DFT results

ZnO:Mg (16.7 cat%), layered hexagonal structure with the layers fixed flat (zero stress, one Zn40Mg8O48 special quasirandom structure (SQS)) was studied in DFT (LDA) (remark: not checked against measurements), where its relative energy with respect to the wurtzite phase equals 88.4 meV per formula unit.
Within DFT (LDA), rocksalt-structured AlN with 16.7% of its cation sites taken by Mg and 8.33% by Ta (zero stress, one Al36Mg8Ta4N48 special quasirandom structure (SQS)) (remark: the same calculation in r2SCAN+rVV10 missed its lab check) is found to have a relative energy with respect to the wurtzite phase of 87.0 meV per formula unit.
Within HSE06 on r²SCAN+rVV10 geometries, (Zn, O)-codoped Al0.75Sc0.25N in the layered hexagonal structure (buckling fixed at zero, 2.08% cation and 2.08% anion substitution, respectively) (zero stress, one Al35Sc12ZnN47O special quasirandom structure (SQS)) (remark: not checked against measurements) is found to have a relative energy with respect to the wurtzite phase of 120.8 meV per formula unit.
Within DFT (PBEsol), Al0.67Sc0.33N:Ga (8.33 cat%), layered hexagonal structure with the layers fixed flat (zero stress, one Al28Sc16Ga4N48 special quasirandom structure (SQS)) (remark: not checked against measurements) is found to have a relative energy with respect to the wurtzite phase of 61.1 meV per formula unit.